AlI$_{3}$Cl$_{4}$ (space group Pmn2$_{1}$) by HSE06 hybrid DFT -> calculated least direct gap 2.20 eV, calculated band gap with spin-orbit coupling 2.04 eV